First-principles data

Compound, Space group, Case, Functional, Remark, ΔV_rel(S_i) [Å3]
Mo₃Zn₂N, P4₁32, interstitial sulfur (Sᵢ), r²SCAN, with one N atom pushed out of its site, 24.9
V3N2, R-3c, interstitial S, r²SCAN, with one N atom pushed out of its site, 14.8